{"formula": "CoNi3Al4", "sg": "No. 229", "xc": "r²SCAN", "remark": "doubtful: it includes the strain energy of another functional's geometry", "mixing energy relative to NiAl and CoAl in the Pm-3m structure [meV/atom]": -5.719}